a near-interface germanium interstitial in HfO2/SiO2/strained Si0.75Ge0.25(001) (lattice-matched in plane to Si) (7.0 Å into the Si0.75Ge0.25 from interface 4, the lower (001) face of Si0.75Ge0.25 against SiO2, bonded to 2 Ge + 4 Si at charge +2, bonded to 3 Si at charge -2) was studied in HISS (remark: one site in one model; the same calculation in HSE06 missed its lab check), where its transition level above valence band of Si0.75Ge0.25 (+2/0) equals 0.43 eV and its transition level above valence band of Si0.75Ge0.25 (0/-1) equals 1.17 eV.

a Ga dangling bond (backed by three N) near the interface of SiO2 on the polar faces of Al0.25Ga0.75N (0.6 Å into the Al0.25Ga0.75N from interface 1, the metal face, (0001), of Al0.25Ga0.75N against SiO2, total charge 0, reaction: among the atoms of Ga• + H2S, a step that breaks Ga-O and S-H and forms Al-S, Ga-O and O-H) was studied in LC-ωPBE (remark: one path at one site in one model; not checked against measurements), where its energy of the initial state relative to the neutral dangling bond alone and H2S in the gas equals -0.32 eV and its energy of the final state relative to the neutral dangling bond alone and H2S in the gas equals -0.38 eV.